When the (13 11 -1) free surface of Cu [Fm-3m] (miscut from (110), without reconstruction) is calculated with RPBE on rescaled PBEsol geometries (remark: not checked against measurements), the E_vac − E_F is 4.2 eV.